Calculated properties

Q: What does r2SCAN+rVV10 give for the reaction Ge-Ge + HCl → Ge-Cl + H-Ge of one molecule with one Ge-Ge bond in GeSe glass (mean over 3 typical bonds) (remark: this method missed its lab check on reaction energies; a learned potential made the glass; many such bonds gave no path)?
A: The reaction energy ΔE referenced to the isolated molecule and the bare glass, negative if favorable is 0.91 eV.

Task: estimate the PBEsol ΔSCF on HSE06 geometries result for a Si atom (bonded to 3 C at 1.84 to 1.85 Å; 2.2 Å from the defect's centre; 1.2 Å into the 4H-SiC from the interface at the Si face (0001) of 4H-SiC) at an O vacancy with added F (charge 0; spin moment 1 μB; 1.0 Å into the amorphous SiO2 from the interface at the Si face (0001) of 4H-SiC) in a stack of SiO2 on the polar faces of 4H-SiC (remark: atoms' shifts narrowly missed their lab check; one small model of the interface; the mean of any spin-split line; the frozen core made Si's shifts 12% too large in test molecules).
Answer: defect-induced shift in the Si 2p binding energy of the same atom -0.64 eV

Q: What does DFT (r2SCAN) give for interstitial-type O defect near the boundary of non-crystalline HfO2 on non-crystalline Al2O3 (0.9 Å into the amorphous Al2O3 from interface 2, bonded to 2 O at charge +2, bonded to 2 Al + 2 Hf at charge -2) (remark: one site in one model; a metastable level in HSE06; the glass itself may hold the carrier; includes a wider rearrangement of the stack; the defect moves or rebonds away from this site; not converged with the cell's size; the same calculation in HSE06 missed its lab check)?
A: The 0/-1 CTL referenced to the VBM of amorphous HfO2 is 0.90 eV and the -1/-2 CTL referenced to the VBM of amorphous HfO2 is 0.78 eV.

Task: estimate the LAK on r2SCAN geometries result for a Zn atom (bonded to 4 O; 3.35 Å from the defect) at interstitial H (charge -1; as a hydroxyl; nearest metals Zn at 2.2 Å, Zn at 2.4 Å, Zn at 2.4 Å, Zn at 2.4 Å and Zn at 2.8 Å) in amorphous oxide of Ga and Zn in the atomic ratio 1:5 (remark: such values missed their lab check; a learned potential made the glass; it may ionize in a larger cell; metals trap two of the electrons, and in HSE06 such forms are almost never as stable as charge +1; includes a lasting rearrangement of the glass).
Answer: ⁶⁷Zn quadrupolar coupling constant C_Q 13.9 MHz

Task: estimate the PBEsol on HSE06 geometries result for the Cl_O-N_O associate in alpha-Al2O3 (charge +1, spin 1/2, about C1 symmetry, nucleus: Al with 5 O at 1.85 to 2.00 Å and 1 N at 1.91 Å, 1.91 Å from the atom with the most spin).
Answer: ²⁷Al quadrupolar coupling constant -5.62 MHz and atomic spin population (Voronoi partitioning) 0.004 electrons

Q: What does BEEF-vdW on rev-vdW-DF2 geometries give for an ordered monolayer of the phosphonic acid C11H25O3P (R-PO(OH)2 → RPO3H* + ½ H2, R = undecyl) on unfunctionalized RuAl(110) (3.19 molecules per nm², 2 per cell) (remark: not checked against measurements; r2SCAN+rVV10's magnetism here may be an artefact)?
A: The energy of reaction per attached molecule starting from the unfunctionalised substrate and the gas (negative if downhill) is -2.17 eV and the work function of the unfunctionalized surface is 4.91 eV.

Q: What does DFT (r2SCAN) give for He_i diffusion in zinc-blende ZnS in F-43m, no. 216 (path: the lowest for long-range travel, charge 0) (remark: not checked against measurements)?
A: The diffusion barrier at -1.5% volume change under isotropic (hydrostatic) strain is 0.729 eV, the diffusion barrier at +1.5% volume change under isotropic (hydrostatic) strain is 0.692 eV, the minimum hopping barrier among orientations at ε_biaxial = -2% in the (001) plane is 0.722 eV, the minimum hopping barrier among orientations at ε_biaxial = +2% in the (001) plane is 0.683 eV, the E_m under [110] uniaxial stress at -1% strain (most favourable orientation) is 0.699 eV and the E_m under [110] uniaxial stress at +1% strain (most favourable orientation) is 0.689 eV.

Q: What does r2SCAN+rVV10 give for the etch step (*Si)3Si(OH) + HF(g) + HF(g) → (*Si)2SiF(OH) + *SiH + HF(g) (HF breaking the Si-Si back bond, with a second HF as the proton's relay) on Si(111):OH (one OH bound to each first-layer Si) (1.15 nm² cell) (remark: this method missed its lab check on barriers)?
A: The E(TS) − E(adsorbed reactants) is 2.03 eV, the relative TS energy (separated reactants = 0) is 0.34 eV and the energy barrier for the back reaction from the adsorbed product complex is 1.49 eV.

Q: What does DFT (r2SCAN) give for an O atom (bonded to 4 In; 3.38 Å from the defect) at an O vacancy with one H 2.5 Å away (charge -1; as H on metal; the missing O was bonded to 3 In and 1 Ga; the metals nearest to the vacant site are Ga at 1.6 Å, In at 2.1 Å, In at 2.2 Å, In at 2.4 Å and In at 3.6 Å) in a-In–Ga–Zn–O with cation ratio In:Ga:Zn = 10:1:1 (remark: such values missed their lab check; a learned potential made the glass; the structure isn't a minimum in HSE06; metals trap two of the electrons, and in HSE06 such forms are almost never as stable as charge +1; the sign means little, as η is near 1)?
A: The ¹⁷O C_Q is -2.50 MHz and the electric field gradient asymmetry parameter is 0.98.

Q: What does HSE06 on r2SCAN geometries give for an O atom (bonded to 2 Ga and 1 Zn; 2.98 Å from the defect) at interstitial H (charge +1; as a hydroxyl; nearest metals Ga at 2.4 Å, Zn at 2.5 Å, Ga at 3.0 Å, Ga at 3.1 Å and Ga at 3.2 Å) in amorphous Ga-Zn oxide (Ga:Zn = 5:1) (remark: such values missed their lab check; a learned potential made the glass)?
A: The ¹⁷O C_Q is 5.77 MHz.

Task: estimate the DFT (PBEsol) result for a 2-atom niobium nucleus on the clean AlN(10-10) surface (lowest form found, unreacted with the surface) (remark: the same calculation in r2SCAN+rVV10 missed its lab check; the program warned about an electronic state).
Answer: per-atom atomisation energy of the adsorbed cluster into gas-phase atoms, leaving the clean slab 5.09 eV

Q: What does hybrid DFT (HSE06) give for Cu on Ga's site next to Si on As's site in zinc-blende GaAs in F-43m (in its lowest form at each charge) (remark: the pair may not be bound; a charge isn't stable at this strain)?
A: The thermodynamic transition level ε(-2/-3) relative to the valence band maximum at a hydrostatic volumetric strain of +1.5% is 1.320 eV, the ε(-2/-3) − E_VBM at +2% (001) biaxial strain, lowest-energy orientation is 1.182 eV, the Fermi level above E_V at which the stable charge state changes between -2 and -3, for the lowest-energy defect orientation at -1% strain under uniaxial stress along [110] is 1.319 eV and the Fermi level above E_V at which the stable charge state changes between -2 and -3, for the lowest-energy defect orientation at +1% strain under uniaxial stress along [110] is 1.322 eV.

Q: What does ωB97M-V/SMD//B3LYP-D4 give for the aqueous cleavage of the Ge-Ge bond of Ge(OGeH3)3-GeH3 (a cluster model of germanium under its native oxide) by F⁻ (3 further explicit waters, etchant at 1 mol/L, associative path) (remark: this method missed its lab check; the vibrations don't confirm a saddle)?
A: The electronic energy at the third saddle point (forming Ge···O bond) with the separated reactants taken as zero is 60.5 kJ/mol.

Task: estimate the DFT (r2SCAN) result for fluorine incorporated in place of oxygen in a low-density amorphous InGaZnO4 network (mass density 4.75 g/cm³) (at an O site originally bonded to Ga at 1.83 Å, In at 2.10 Å, In at 2.21 Å) (remark: a learned potential made the glass; not checked against measurements; one site in one model).
Answer: Fermi level, counted upwards from the conduction band minimum, at which the ion takes two electrons and parts into a neutral O vacancy and a distant ion (charge +1) 0.28 eV

Task: estimate the r2SCAN ΔSCF on r2SCAN+rVV10 geometries result for a C atom (in C4CoO4; bonded to O and Co; one of 2 alike) of reacted Co2(CO)8 (split into 2 × C4CoO4 (on Cu)) on bare (111)-oriented copper surface (coverage 1.14 per nm²) (remark: not checked against measurements; other products may be lower).
Answer: core-level C 1s binding-energy shift (relative to C bonded to O and Co in gaseous Co2(CO)8, a mean over 6 such atoms, after adding the adsorbate-free surface's work function) -2.22 eV, initial-state part of the C 1s shift (relative to C bonded to O and Co in gaseous Co2(CO)8, a mean over 6 such atoms, after adding the adsorbate-free surface's work function) -0.14 eV and final-state (screening) part of the C 1s shift (relative to C bonded to O and Co in gaseous Co2(CO)8, a mean over 6 such atoms, after adding the adsorbate-free surface's work function) -2.08 eV

Q: What does rev-vdW-DF2//r2SCAN+rVV10 give for the reaction O-H* + Y(MeCp)3 → O-Y(MeCp)2* + MeCpH (first ligand exchange) on bixbyite Y2O3(111) ALD starting surface with 3.1 bridging hydroxyls (OH) per nm² (1.94 nm² cell) (remark: not checked against measurements)?
A: The binding energy before reaction (negative if bound) is -1.30 eV, the reaction energy with both reactants and products at infinite separation is -0.11 eV, the energy of the separated products relative to the separated reactants, at the best site found is -0.87 eV, the product-complex energy relative to the separated reactants (products adsorbed, not yet desorbed) is -0.92 eV and the desorption energy of the volatile product is 0.81 eV.